Calculated properties

ALD surface step MoOCl4* + Si* → MoOCl3* + SiCl* on Mo(110) with 10.7 nm⁻² of preadsorbed Si, 1.12 nm² cell / optB88-vdW//rev-vdW-DF2 (remark: the same calculation in rev-vdW-DF2 missed its lab check on clean surfaces' barriers; the surface itself rearranges; an adsorbed state may be short-lived; it may split as it lands; a ligand has nearly left the adsorbed molecule; only an estimate, as no saddle converged) / E_a relative to separately adsorbed reactants: 0.71 eV
reaction Ru(PhEt)(chd)* + O* → Ru(PhEt)* + cyclo[CH(O)CH2CH2CHCHCH]* on Ru(10-15), PhEt: ethylbenzene, chd: 1,3-cyclohexadiene / RPBE//rev-vdW-DF2 (remark: a bond is so stretched that an adsorbate may be little more than its pieces; the barrier may be far too high, as the path may not begin at the reactant's lowest pose; the path may not begin at the reactant's pose; DFT didn't follow the whole path) / E_a relative to separately adsorbed reactants: 3.44 eV
cyclo[CCH(O)CH2CH2CHCHCH2CH2]* + O* → cyclo[CCH(O)CH2CH2CCHCH2CH2]* + OH* on Ir(111) / optB88-vdW//rev-vdW-DF2 (remark: the same calculation in rev-vdW-DF2 missed its lab check) / E_a relative to separately adsorbed reactants: 1.38 eV
reaction Ti(N(CH3)2)2Cl* + Al(CH3)3Cl* → Ti(N(CH3)2)2(CH3)Cl* + Al(CH3)2Cl* on Al-terminated Al3Ti(110) / optB88-vdW//rev-vdW-DF2 (remark: the same calculation in rev-vdW-DF2 missed its lab check) / E_a relative to separately adsorbed reactants: 1.13 eV
the reaction CHNC(CH3)NC* + O* → CNC(CH3)NC* + OH* on Ni(111) / r2SCAN+rVV10//rev-vdW-DF2 (remark: the same calculation in rev-vdW-DF2 missed its lab check) / E_a relative to separately adsorbed reactants: 1.01 eV
reaction of adsorbed NH3 with adsorbed F to form adsorbed NH2 and adsorbed HF on the Si-terminated (10-12) facet of NbSi2 / RPBE//rev-vdW-DF2 / E_a relative to separately adsorbed reactants: 1.16 eV
conversion of adsorbed WO2Cl2 and adsorbed SiCl3 into adsorbed WO2Cl and adsorbed SiCl4 on Si-terminated tetragonal WSi2(112) / optB88-vdW//rev-vdW-DF2 (remark: the same calculation in rev-vdW-DF2 missed its lab check; a lower path, on which other bonds change too, may exist; a much lower path may exist; further bonds break past the saddle) / E_a relative to separately adsorbed reactants: 1.51 eV
the reaction NH2* + O* → NH* + OH* on Si-terminated hexagonal MoSi2(10-11) / rev-vdW-DF2 (remark: this method missed its lab check) / E_a relative to separately adsorbed reactants: 1.11 eV
reaction iPr-amd* + O* → CH3CH(CH2)NC(CH3)NCH(CH3)CH3* + OH* on Co(0001), iPr-amd: N,N'-diisopropylacetamidinate / r2SCAN+rVV10//rev-vdW-DF2 (remark: the same calculation in rev-vdW-DF2 missed its lab check; its magnetic state may differ from rev-vdW-DF2's) / E_a relative to separately adsorbed reactants: 1.28 eV
the reaction H2O* + O* → 2 OH* on Si-terminated C49-TiSi2(021) (axes a < c < b) / RPBE//rev-vdW-DF2 / E_a relative to separately adsorbed reactants: 0.19 eV
the reaction RuH2(PF3)4* + H* → RuH(PF3)4* + H2* on Ru/Si-terminated CsCl-type RuSi(110) / RPBE//rev-vdW-DF2 (remark: only an estimate, as no saddle converged) / E_a relative to separately adsorbed reactants: 0.47 eV
reaction Al(CH3)3Cl* + ScCl2* → Al(CH3)2Cl* + Sc(CH3)Cl2* on the Al/Sc-terminated Al3Sc(111) surface / RPBE//rev-vdW-DF2 (remark: an adsorbate has partly split; the saddle is only one stage's, and another may be higher; DFT didn't follow the whole path) / E_a relative to separately adsorbed reactants: 0.20 eV
reaction of adsorbed HfI2 with adsorbed H to form adsorbed HfI and HI on the Si-terminated (210) surface of HfSi (lattice constants b < c < a) / rev-vdW-DF2 (remark: this method missed its lab check; the saddle is only one stage's, and another may be higher; DFT didn't follow the whole path) / E_a relative to separately adsorbed reactants: 2.72 eV
cyclo[C(CCHO)CCHCHCH]* + O* → cyclo[C(CCO)CCHCHCH]* + OH* on Rh(211) / RPBE//rev-vdW-DF2 / E_a relative to separately adsorbed reactants: 1.34 eV
cyclo[C(O)CH2CHCHCHCH2CH2CH]* + O* → cyclo[C(O)CH2CHCHCHCHCH2CH]* + OH* on Cu(111) / RPBE//rev-vdW-DF2 / E_a relative to separately adsorbed reactants: 0.55 eV
Al(CH3)3I* + TaI4* -> Al(CH3)2I* + Ta(CH3)I4* on Al-terminated Al3Ta (110) / rev-vdW-DF2 (remark: this method missed its lab check; only an estimate, as no saddle converged; further bonds break past the saddle) / E_a relative to separately adsorbed reactants: 1.27 eV
the reaction RuCl4* + Al* → RuCl3* + AlCl* on Al-terminated RuAl(100) / rev-vdW-DF2 (remark: this method missed its lab check; the saddle is only one stage's, and another may be higher; DFT didn't follow the whole path) / E_a relative to separately adsorbed reactants: 0.40 eV
reaction Ti(N(CH3)2)* + H* → Ti* + HN(CH3)2* on N/Ti-terminated TiN(100) / optB88-vdW//rev-vdW-DF2 (remark: the same calculation in rev-vdW-DF2 missed its lab check; the saddle is only one stage's, and another may be higher; DFT didn't follow the whole path) / E_a relative to separately adsorbed reactants: 1.36 eV
the reaction W(CH3)Cl4* + H* → WCl4* + CH4* on W(110) / rev-vdW-DF2 (remark: this method missed its lab check; the path may rise further; only an estimate, as no saddle converged) / E_a relative to separately adsorbed reactants: 1.39 eV
CH3CH(CH3)CH3 formation on Al/Rh-terminated RhAl(110) via Al(CH3CH(CH2)CH3) + H → Al + CH3CH(CH3)CH3 (all species adsorbed) / rev-vdW-DF2 (remark: this method missed its lab check) / E_a relative to separately adsorbed reactants: 1.71 eV
surface reaction Mo(NH2)Cl4(ads) + H(ads) → Mo(NH2)Cl3(ads) + HCl(ads) on Mo/N-terminated β-Mo2N(001) / r2SCAN+rVV10//rev-vdW-DF2 (remark: the same calculation in rev-vdW-DF2 missed its lab check; may include the slab's own magnetism; only an estimate, as no saddle converged) / E_a relative to separately adsorbed reactants: 1.99 eV
surface step SiF* + H* → HF* + Si* over Si-terminated CoSi2(111) / optB88-vdW//rev-vdW-DF2 (remark: the same calculation in rev-vdW-DF2 missed its lab check) / E_a relative to separately adsorbed reactants: 2.08 eV
surface reaction Al(CH3CH(CH2)CH3)3Cl(ads) + Ir(CO)3(ads) → Al(CH3CH(CH2)CH3)2Cl(ads) + Ir(CH3CH(CH2)CH3)(CO)3(ads) on IrAl(110) with Al/Ir termination / rev-vdW-DF2 (remark: this method missed its lab check; a bond is so stretched that an adsorbate may be little more than its pieces; the barrier may be far too high, as the path may not begin at the reactant's lowest pose; the path may not begin at the reactant's pose) / E_a relative to separately adsorbed reactants: 1.40 eV
reaction Pt(MeCp)* + H* → Pt* + MeCpH* on Pt(111), MeCpH: 1-methylcyclopentadiene / r2SCAN+rVV10//rev-vdW-DF2 (remark: the same calculation in rev-vdW-DF2 missed its lab check) / E_a relative to separately adsorbed reactants: 1.10 eV